First-principles data

1. AlMo2Mn (No. 216): DFT (r2SCAN) (remark: not the ground state) D(E) averaged from about 0.2 eV below to about 0.2 eV above E_F 0.701 states/eV per atom, mean Fermi velocity ⟨v_F⟩ 3.452 10⁵ m/s, spin polarisation of the electronic states near the Fermi level 16.94 %, maximum atom-resolved spin moment 3.470 μB
2. PdNi2B (No. 63): AM05 D(E) averaged from about 0.2 eV below to about 0.2 eV above E_F 0.640 states/eV per atom
3. TiIrO3 (No. 161): LAK D(E) averaged from about 0.2 eV below to about 0.2 eV above E_F 0.517 states/eV per atom, spin polarisation of the electronic states near the Fermi level 99.98 %, maximum atom-resolved spin moment 0.647 μB
4. NiPtSi2 (Pmc21): HISS D(E) averaged from about 0.2 eV below to about 0.2 eV above E_F 0.171 states/eV per atom
5. Ti2TaCu6 (No. 191), at 1.5 GPa: DFT-PBEsol D(E) averaged from about 0.2 eV below to about 0.2 eV above E_F 0.494 states/eV per atom
6. FeTi2Si2 (No. 71), shear strain of +4.5% between the [001] and [010] directions: r2SCAN+rVV10 D(E) averaged from about 0.2 eV below to about 0.2 eV above E_F 0.687 states/eV per atom
7. Cu2Sb-type MnAlGe (P4/nmm), +1% uniaxial strain along [100], other dimensions held: DFT (r2SCAN) D(E) averaged from about 0.2 eV below to about 0.2 eV above E_F 0.341 states/eV per atom, spin polarisation of the electronic states near the Fermi level 44.30 %, maximum atom-resolved spin moment 2.622 μB [lab value: unstrained MnAlGe (Cu2Sb type, P4/nmm): ordered moment = 1.7 μB (for Mn, M(I) site)]
8. NiZrGeAs (No. 129), at 4 GPa: DFT-PBEsol D(E) averaged from about 0.2 eV below to about 0.2 eV above E_F 0.722 states/eV per atom, spin polarisation of the electronic states near the Fermi level -20.22 %, maximum atom-resolved spin moment 0.145 μB
9. Ta3VIr2 (Fmm2): DFT (LDA) D(E) averaged from about 0.2 eV below to about 0.2 eV above E_F 0.934 states/eV per atom
10. AgSmSe2 (No. 166): DFT (r2SCAN) (remark: doubtful: the cells may be in different spin or electronic states, so their differences needn't come from the stated change) D(E) averaged from about 0.2 eV below to about 0.2 eV above E_F 1.486 states/eV per atom, mean Fermi velocity ⟨v_F⟩ 0.926 10⁵ m/s, spin polarisation of the electronic states near the Fermi level 78.55 %
11. MoPd7 (No. 139): hybrid DFT (HSE06) D(E) averaged from about 0.2 eV below to about 0.2 eV above E_F 0.637 states/eV per atom, modulus of rigidity (Hill average) 74.63 GPa, polycrystalline Young's modulus (Hill) 198.4 GPa, elastic constant C11 272.9 GPa, elastic constant C12 159.6 GPa, elastic constant C13 157.1 GPa
12. WRu4NiAl2 (No. 166): r2SCAN+SOC D(E) averaged from about 0.2 eV below to about 0.2 eV above E_F 0.652 states/eV per atom
13. Pb2Se3 (No. 167), -0.5% (0001) biaxial strain: hybrid DFT (HSE06) D(E) averaged from about 0.2 eV below to about 0.2 eV above E_F 0.648 states/eV per atom
14. HfVSb (No. 139), +0.5% (110) biaxial strain: hybrid DFT (HSE06) D(E) averaged from about 0.2 eV below to about 0.2 eV above E_F 0.376 states/eV per atom, strain energy E_s 1.044 meV per atom, direction-averaged in-plane stress σ_ip (positive for tension) 1.739 GPa
15. Nb2Pt3 (No. 139): DFT (r2SCAN) D(E) averaged from about 0.2 eV below to about 0.2 eV above E_F 0.529 states/eV per atom
16. ZnGa2GeO6 (No. 187): DFT (r2SCAN) D(E) averaged from about 0.2 eV below to about 0.2 eV above E_F 0.063 states/eV per atom